Simulation summary

At the DFT-LDA level, rutile-type TiO₂ ((110) film strained 25% of the way to the lattice of RhO2, space group Cmmm) (remark: not checked against measurements) shows a strain energy relative to the stress-free cell of 5.8 meV per formula unit, a mean in-plane stress (positive if tensile) of 1.5 GPa, a strain imposed on the film's plane through the basal lattice constant (positive if tensile) of -0.68 % and a strain imposed on the film's plane through lattice constant c (positive if tensile) of 1.21 %. At the rev-vdW-DF2 level, the surface reaction CH₃CHCHCH₂_ads → CH₂CHCHCH₂_ads + H_ads on single-crystal Rh(111) (remark: this method missed its lab check) shows an activation barrier from the adsorbed reactant of 0.53 eV. According to HSE06-D3//r2SCAN+rVV10, AlMe2Cl adsorbate on Si(100)-(2×1) with every dimer atom carrying one F (coverage 0.85 per nm², reacted: split into AlCH3FCl (with F from the surface, on F) and CH3 (on Si), 1 Al-C bond opened) (remark: not checked against measurements; counts from the monomer, though the vapour can be largely dimers; other products may be lower) has a reactive adsorption energy from the gas (negative if exothermic) of -2.24 eV. At the GGA-PBEsol level, the band of the O-H stretch of OH bonded to Ga and In (2 modes per cell) on amorphous InGaZnO₄ with 6.9 OH/nm² (cell area 1.2 nm²) (remark: such values missed their lab check in r2SCAN+rVV10; one small patch, and a learned potential made the glass) shows a harmonic wavenumber (intensity-weighted mean) of 3683 cm-1.